{"formula": "Ga-site vacancy close to the interface of Si₃N₄ on the polar Al₀.₂₅Ga₀.₇₅N faces", "case": "IF 1, metal-face (0001) Al₀.₂₅Ga₀.₇₅N against Si₃N₄, depth 5.8 Å in Al₀.₂₅Ga₀.₇₅N, NN: 4 N", "xc": "r2SCAN", "remark": "one site in one model; the same calculation in HSE06 missed its lab check", "transition level above valence band of Al0.25Ga0.75N (0/-1) [eV]": 1.05, "transition level above valence band of Al0.25Ga0.75N (-1/-2) [eV]": 1.54, "transition level above valence band of Al0.25Ga0.75N (-2/-3) [eV]": 1.93}
{"formula": "S-for-N substitution at a threefold N bonded to three Ga, close to the interface between SiO₂ and the polar faces of Al₀.₂₅Ga₀.₇₅N", "case": "at a depth of 1.1 Å in Al₀.₂₅Ga₀.₇₅N, measured from interface 2 between its N face (000-1) and SiO₂", "xc": "HISS", "remark": "one site in one model; the defect moves or rebonds away from this site; the same calculation in HSE06 missed its lab check", "transition level above valence band of Al0.25Ga0.75N (+2/0) [eV]": 1.55}
{"formula": "N-on-O substitution close to the Al₂O₃/Al₀.₂₅Ga₀.₇₅N(0001) heterointerface", "case": "2.8 Å deep in a-Al₂O₃ on Ga-face Al₀.₂₅Ga₀.₇₅N (0001), interface 1, 4 Al neighbours", "xc": "HISS", "remark": "one site in one model; a metastable level in HSE06; the same calculation in HSE06 missed its lab check", "transition level above valence band of Al0.25Ga0.75N (0/-1) [eV]": 1.39}